At the r2SCAN level, cubic Hf₃Au₄In₅ (P-43m) shows a formation energy of -0.40 eV/atom. According to r2SCAN+rVV10, CdAl3Sb5 (P21) has a formation energy of -0.16 eV/atom. According to r2SCAN, Ba8Mo8O23 (I4/mmm) has a formation energy of -2.56 eV/atom. According to r2SCAN+rVV10, monoclinic In₂GeTe₄ (P2₁/m) has a formation energy of -0.28 eV/atom. According to r2SCAN+rVV10, triclinic Bi₂RuO₅(O₂) (P-1) has a formation energy of -0.96 eV/atom. At the r2SCAN+rVV10 level, orthorhombic La₂ZnO₄ (P2₁2₁2₁) (spin polarization neglected) shows a formation energy of -3.08 eV/atom. At the r2SCAN+rVV10 level, monoclinic CeScCdH₇ (C2/m) shows a formation energy of -0.42 eV/atom. According to r2SCAN, TlFeO2 (P-62c) has a formation energy of -1.27 eV/atom. According to r2SCAN, tetragonal VCrC (P4/nmm) has a formation energy of -0.34 eV/atom. According to r2SCAN+rVV10, HgSc2SiO6 (P-1) has a formation energy of -2.94 eV/atom. At the r2SCAN+rVV10 level, triclinic SbI₂F (P-1) shows a formation energy of -0.99 eV/atom. According to r2SCAN, ZrMoGa3 (P63/mmc) has a formation energy of -0.14 eV/atom. At the r2SCAN level, tetragonal MgFeCu₂ (P4/nmm) shows a formation energy of 0.01 eV/atom. At the r2SCAN+U level, monoclinic SrLaCuRuO₆ (Pc) shows a formation energy of -2.27 eV/atom. According to r2SCAN, Cu3Si (I4/mmm) (no spin) has a formation energy of -0.04 eV/atom. Measurements on Cu3Si (phase not stated) find a formation enthalpy of -13.6 kJ/mol. At the r2SCAN level, hexagonal Ba₃MoSe₅ (P-62m) shows a formation energy of -1.70 eV/atom.